DFT results

Formula & Symmetry & Case & Theory & Result \\
\hline
rhombohedral Zr3PtS8 & No. 166 & ε_biax = -3% in the (11-20) plane & GFN1-xTB (tight binding) & hole eff. mass (directional harmonic avg.) 1.012 m₀ \\
cubic potassium hexafluorocobaltate(III) & No. 225 & - & PBE+rVV10L & total magnetic moment per atom 0.40 μB/atom \\